Simulation summary

| Crystal | System | Method | Remark | Result |
|---|---|---|---|---|
| MoF6 adsorbed on bare monoclinic HfO2(001) | coverage 0.95 per nm², intact | rev-vdW-DF2//r2SCAN+rVV10 | not checked against measurements; partly dissociated, with a bond stretched by over 18%; the surface is metastable, as it has a lower form; at best metastable, as a reacted form is lower in r2SCAN+rVV10; a bond of the surface opens | E_slab+ads − E_slab − E_ads,free -2.37 eV |
| TMIn on the bare RuO2(110) surface | not dissociated, surface concentration 0.85E14 cm-2 | r2SCAN+rVV10 | this method missed its lab check; the slab's magnetism is unchecked; the slab's magnetism is probably much exaggerated; at best metastable, as a reacted form is lower in r2SCAN+rVV10 | E_slab+ads − E_slab − E_ads,free -1.47 eV |
| NO adsorbed on GaN(0001), with OH on three in four of the top Ga atoms and H2O on the rest | coverage 0.95 per nm², intact | RPBE-D3//r2SCAN+rVV10 | not checked against measurements; the slab has an unscreened polarization field; the surface is metastable, as it has a lower form | E_slab+ads − E_slab − E_ads,free -0.18 eV |
| CoCp(CO)2 adsorbed on Co/Si-terminated CoSi(100) precovered with 6.4 Cl per nm² | lateral cell area: 1.56 nm² | r2SCAN+rVV10//rev-vdW-DF2 | the same calculation in rev-vdW-DF2 missed its lab check on clean surfaces; the surface itself rearranges; the energy of spin polarization is rev-vdW-DF2's; the layer rearranges into a higher form than its reference, and a lower one may exist; the slab's lower magnetic state isn't used | chemisorption or physisorption energy (negative if bound) -1.57 eV; adsorption energy relative to that on the clean surface (positive = destabilized) 0.93 eV |